DFT results

compound & case & method & E_vac − E_VBM [eV] \\
\hline
BN & neutral vacancy on the N sublattice in a sheet, 32-atom simulation cell, biaxially strained in-plane by +1.6% & optB88-vdW & 3.2 \\